DFT results

Compound	System	Theory	Lowest Wiberg bond order from Cr to the ligand's O	Highest Wiberg bond order from Cr to the ligand's O	Wiberg bond order from Cr to oxo	Wiberg bond order from Cr to water
aqueous [CrO(O2)2(H2O)] complex	roughly pentagonal pyramidal, singlet, ligand bound by 4 O; ligand, in any protonation state: peroxide	ωB97M-V/SMD//B3LYP-D4 with no outer waters	0.71	0.77	2.05	0.30